First-principles data

| compound | space group | system | method | average volume per atom [Å^3/atom] |
|---|---|---|---|---|
| stannite Cu2CdSnS4 | - | - | DFT-PBEsol | 20.8 |
| LaPbAlNbO6 | F-43m | -4.5% biaxial strain in the (001) plane | DFT-PBE | 11.8 |